Simulation summary

r²SCAN run on NaZnPOS₃ (#1) finished: energy separation between the two highest valence bands = 0.20 eV
r²SCAN run on AlTaO₄ (aluminum tantalate) (#109) finished: electron effective mass in the ab plane = 2.5 m_e, electron effective mass along c = 0.72 m_e
r2SCAN+rVV10 run on Y₆ZnTe₃S₂ (#12) finished: Im ε_inter at ħω = 3 eV = 6.3, Im ε_inter at ħω = 5 eV = 7.3
r²SCAN run on Y₃Pd₂AgIn₃ (#189) finished: (ρλ)_max (worst transport axis) = 29.7 ×10⁻¹⁶ Ω m²
r2SCAN+U run on PbGa2UI8 (P2/m) finished: average volume per atom = 44 Å^3/atom
r2SCAN with spin–orbit coupling run on Cs₂Sb₂OF₁₀ (#13) finished: spin-splitting energy ΔE (VB) = 0.00 meV, valence-band spin-splitting strength αv = 0.00 eV Å, spin splitting ΔCB = 0.00 meV, spin-splitting coefficient αCB = 0.00 eV Å
r2SCAN+rVV10 run on Li(NH₃)₂Cl (#15) finished: theoretical smallest valence-to-conduction band separation at the same k-point = 4.51 eV
r²SCAN run on MoPt3 (I4/mmm) finished: CIELAB lightness = 86, a* (CIELAB colour) = -2, b* value = 1, chroma C* = 2
r²SCAN run on Mn₂CuSb₃ (#115) finished: reflection dip wavelength λ_dip = 550 nm, reflectivity at the dip wavelength = 52 %
r2SCAN+U run on RaEuCuFeO₅ (#99) finished: energy above the convex hull = 0.0 meV per atom, crystallographic density Dx = 7.90 g/cm3, formation enthalpy with spin-orbit coupling = -2.259 eV per atom
r2SCAN+rVV10 run on CrV₃Se₈ (#166) finished: ⟨V_Bader⟩(Cr) = 10.0 Å3, ⟨V_Bader⟩(V) = 9.6 Å3, ⟨V_Bader⟩(Se) = 26.4 Å3
r²SCAN run on Cs₃Ag₂HP₄O₁₄ (#2) finished: electron band mass = 2.80 m_e
r²SCAN run on Cs₂Rb₃F₆ (#12) finished: Drude plasma energy ħΩ_p = 0.54 eV, √⟨v_F²⟩ = 0.51 ×10⁵ m/s, interconnect figure of merit ρλ = 99.7 ×10⁻¹⁶ Ω m², lowest free-carrier plasma energy = 0.18 eV, maximum plasma energy ħω_p = 0.65 eV, ρλ product along the best axis = 70.3 ×10⁻¹⁶ Ω m²
r²SCAN run on Ca8Rh3Pt2 (Cmmm) finished: ⟨V_Bader⟩(Ca) = 15.5 Å3, ⟨V_Bader⟩(Rh) = 37.3 Å3, ⟨V_Bader⟩(Pt) = 45.6 Å3
r²SCAN run on Na₄MnIn₃Se₈ (#166) finished: Mn–Se nearest-neighbor distance = 2.67 angstrom, In–Se nearest-neighbor distance = 2.76 angstrom, Na–Se nearest-neighbor distance = 2.99 angstrom
r2SCAN+U+rVV10 run on KCu₂Cl₄ (#70) finished: Drude plasma energy ħΩ_p = 1.25 eV, √⟨v_F²⟩ = 1.31 ×10⁵ m/s, interconnect figure of merit ρλ = 45.4 ×10⁻¹⁶ Ω m², lowest free-carrier plasma energy = 0.13 eV, maximum plasma energy ħω_p = 1.59 eV, ρλ product along the best axis = 27.9 ×10⁻¹⁶ Ω m²
r²SCAN run on ScPd₆Sn₂ (#12) finished: Im ε_inter at ħω = 3 eV = 12, Im ε_inter at ħω = 5 eV = 7.5
r²SCAN run on Y₃RhPd₂In₂Sn (#38) finished: theoretical band gap = 0.0 eV
r2SCAN+U run on RbNa₂TiF₆ (#58) finished: ⟨V_Bader⟩(Rb) = 26.0 Å3, ⟨V_Bader⟩(Na) = 8.7 Å3, ⟨V_Bader⟩(Ti) = 8.0 Å3, ⟨V_Bader⟩(F) = 16.3 Å3
r2SCAN+rVV10 run on CsRb₂VSe₄ (#121) finished: in-plane (ab) hole effective mass = 1.5 m_e, hole mass parallel to the c-axis = 1.5 m_e
r2SCAN+U+rVV10 run on CuAl₂Br₈ (#12) finished: Bader partial charge averaged over Cu sites = 0.83 e, Bader partial charge averaged over Al sites = 2.36 e, Bader partial charge averaged over Br sites = -0.69 e
r²SCAN run on Ag₂ZnAl₂ (#15) finished: Im ε_inter at ħω = 0.5 eV = 50, Im ε_inter at ħω = 0.75 eV = 32, Im ε_inter at ħω = 1 eV = 27, Im ε_inter at ħω = 1.25 eV = 29, Im ε_inter at ħω = 1.5 eV = 39, Im ε_inter at ħω = 2 eV = 38
r²SCAN run on HfTiC (#156) finished: elastic shear modulus = 55.5 GPa, modulus of elasticity = 148 GPa, Poisson ratio (ν) = 0.33, crystallographic density Dx = 8.85 g/cm3, hydrostatic bulk modulus = 142 GPa, elastic anisotropy (universal index) = 14
r²SCAN run on Na₂O₂ (sodium peroxide) (#189) finished: in-plane (ab) hole effective mass = 5.2 m_e, hole mass parallel to the c-axis = 2.2 m_e